First-principles data

According to GGA-PBEsol, TaRuNiCu (I-4m2) has a resistivity ρ at 300 K of 18.7 micro-ohm cm.

At the r²SCAN50 level, ordered BaSe0.5S0.25Te0.25 (Pmmm) (remark: doubtful: it includes the strain energy of another functional's geometry) shows an excess enthalpy over a mechanical mixture of Pmmm Ba4Se3Te and Pmmm Ba4S3Te of -5.023 meV/atom.

At the r²SCAN level, SnZn3TeSe3 (Pm) shows a lowest ω_opt(Γ) (< 0 if imaginary) of 45.07 cm-1.

At the r²SCAN+SOC level, Zr4Mo (C2/m) shows a mean density of states in a window of roughly ±0.2 eV centred on EF of 1.030 states/eV per atom.

According to r²SCAN, Pt5Pb (Cmmm) has a mean atomic volume of 16.5 Å3/atom.

According to r²SCAN, Cs2MgI2Cl2 (I4/mmm) (-2.25% [100] uniaxial strain, lateral dimensions fixed) has a calculated direct gap Eg,dir of 4.080 eV.

At the MACE-MPA-0 (machine-learned potential) level, ZrAgCu4 (F-43m) shows a lowest ω_opt(Γ) (< 0 if imaginary) of 98.53 cm-1.

According to MACE-MPA-0 (machine-learned potential), La2OCl (R-3m) has a bulk elastic modulus of 73 GPa.

According to r²SCAN+SOC, BaYZn (P4/mmm) has a formation energy from the elements of -0.07 eV per atom.

According to SCAN+rVV10, Y2Rh2PbSi (Imma) has a mean density of states in a window of roughly ±0.4 eV centred on EF of 0.620 states/eV per atom.

At the r²SCAN level, FeRh3Al2 (P4/mmm) (-1.5% uniaxial strain along [100]) shows a calculated electronic band gap of 0.00 eV.

According to r²SCAN, Pt2InF8 (C2/m) (+3% biaxial strain in (010), no Poisson relaxation) has a mean density of states in a window of roughly ±0.4 eV centred on EF of 0.213 states/eV per atom.

At the MACE-MPA-0 (machine-learned potential) level, InSn (P63/mmc) (remark: doubtful: it relaxed to a cell whose proportions differ from the given one's by over 8%) shows a mean atomic volume of 29.7 Å3/atom.

At the HSE level, ordered Mg0.75Cd0.25Te0.75S0.25 (R3m) shows a calculated electronic band gap of 2.47 eV.

At the PET-MAD-S 1.6 (machine-learned potential) level, Fr6Te2SeS (P3) shows an elastic-constant Debye temperature TD of 80.58 K.

According to SevenNet-0 (machine-learned potential), V3Cr4W5 (Imm2) has a bulk elastic modulus of 291 GPa.